{"compound": "SrCuGa", "space_group": "P63/mmc", "method": "HSEsol", "calculated energy gap [eV]": 0.00}